{"compound": "borosilicate glass with a 4:15 molar ratio of boron to silicon (model composition Si₃₀B₈O₇₂)", "system": "one N2 molecule", "method": "r2SCAN on r2SCAN+rVV10 geometries", "remark": "not checked against measurements; the glass is a bond-switching model", "dissolution energy at the most favourable site (referenced to the free gas, negative for binding, 5-cell median) [eV]": -0.10}
{"compound": "porous OSG low-k dielectric (SiCOH) with Si:CH3 = 3:2 (represented by Si₂₇C₁₈O₄₅H₅₄)", "system": "one NO molecule", "method": "PBE0-D3(BJ) on r2SCAN+rVV10 geometries", "remark": "not checked against measurements; the glass is a bond-switching model; the search can miss sites where the gas takes an electron or reacts", "dissolution energy at the most favourable site (referenced to the free gas, negative for binding, 5-cell median) [eV]": -0.20}
{"compound": "vitreous TiSi₂O₆", "system": "one N2 molecule", "method": "r2SCAN+rVV10", "remark": "not checked against measurements; a learned potential made the glass", "dissolution energy at the most favourable site (referenced to the free gas, negative for binding, 5-cell median) [eV]": -0.30, "ZPE-corrected solution energy at the most stable site (relative to the free gas, negative if bound, median of 5 cells) [eV]": -0.28}
{"compound": "vitreous Ga₂O₃", "system": "one triplet O2 molecule", "method": "rev-vdW-DF2 on r2SCAN+rVV10 geometries", "remark": "not checked against measurements; a learned potential made the glass; the search can miss sites where the gas takes an electron or reacts", "dissolution energy at the most favourable site (referenced to the free gas, negative for binding, 5-cell median) [eV]": 0.79}